{"compound": "RhPd8Ag2 intermetallic", "space_group": "C2/m", "method": "r2SCAN", "nearest-neighbour spacing d(Pd–Pd) [Å]": 2.73, "Rh–Pd nearest-neighbor distance [Å]": 2.74, "Pd–Ag nearest-neighbor distance [Å]": 2.79}